HSE predicts that K2InGaS4 in I-4 has an enthalpy of formation of -1.09 eV/atom.
PET-MAD-S 1.6 (machine-learned potential) gives Al6P3As2Sb in Pmm2 an enthalpy of formation of -0.58 eV/atom.
LDA predicts that NiSi2 in Fm-3m has an enthalpy of formation of -0.47 eV/atom. Experimentally, NiSi2 (Fm-3m) has a formation enthalpy of -20.85 kcal/mol (298 K).
r²SCAN predicts that ordered Sc0.6In0.4N in R-3m has an enthalpy of formation of -1.26 eV/atom.
PET-OMAD-S (machine-learned potential) predicts that ordered Mg0.5Cd0.5Se in Pmc2_1 has an enthalpy of formation of -0.89 eV/atom.
r²SCAN+rVV10 predicts that K2RhO2F in P-3m1 (remark: doubtful: it includes the strain energy of another functional's geometry) has an enthalpy of formation of -1.86 eV/atom.
LDA gives Ca6Al2N in C2/m (remark: doubtful: it includes the strain energy of another functional's geometry) an enthalpy of formation of -0.48 eV/atom.
LDA predicts that RbMgCsF4 in I4mm (remark: doubtful: it includes the strain energy of another functional's geometry) has an enthalpy of formation of -3.31 eV/atom.
r²SCAN+D3(BJ)-ATM gives K2Li2ZrSe4 in C2/m an enthalpy of formation of -1.56 eV/atom.
PET-MAD-S 1.6+D3(BJ) (machine-learned potential) predicts that CaZnP in C2/m has an enthalpy of formation of -0.90 eV/atom.
r²SCAN predicts that ordered GaP0.875As0.125 in R3m has an enthalpy of formation of -0.51 eV/atom.
LDA gives Y3Sc2InN6 in C2/m (remark: doubtful: it includes the strain energy of another functional's geometry) an enthalpy of formation of -1.82 eV/atom.
r²SCAN predicts that Y2TeH4 in R-3m has an enthalpy of formation of -0.97 eV/atom.
r²SCAN predicts that NbW3Ti2C3 in P3m1 has an enthalpy of formation of -0.45 eV/atom.
WC predicts that KRbLaAsSe4 in P2/m (remark: doubtful: it includes the strain energy of another functional's geometry) has an enthalpy of formation of -1.12 eV/atom.
PET-OMAD-S (machine-learned potential) gives Pt2P3N in P2_1 an enthalpy of formation of -0.46 eV/atom.